Computed values

Compound, System, Method, Remark, Minimum Al–O bond length [Å], Longest Al-O bond distance [Å], Substrate–adsorbate bond distance d(Al–N) [Å]
"Al2O3(0001) (α phase, clean surface)", "surface Al atom (bonded to 3 O, and to N of the adsorbate; 0.3 Å above the adsorbate-free surface's top heavy atom; one of 2 alike) beside intact adsorbed SiMe2(NMe2)2, coverage 0.73 per nm²", r²SCAN+rVV10, "at best metastable, as a reacted form is lower", 1.71, 1.75, 2.05